Computed values

We ran r2SCAN+rVV10 on fluorinated MgO(111), 13.1/nm² bridging F, 8.7/nm² adsorbed HF (0.92 nm² cell) (remark: a rebuilt layer, which a real surface needn't reach; from a provisional projection) and found that its ICOHP averaged over the bonds from added F to its Mg neighbours (4 bonded, one or more over 0.6 Å higher than the F) is -1.03 eV and its ICOBI_avg(F–Mg) for introduced F bound to 4 Mg (the highest of them more than 0.6 Å above that F) is 0.08.